| Formula | Space group | Functional | NN Au–Al separation [Å] | Cu–Cu nearest-neighbor distance [Å] |
|---|---|---|---|---|
| CuAuAl | C2/m, #12 | r2SCAN meta-GGA | 2.55 | 2.55 |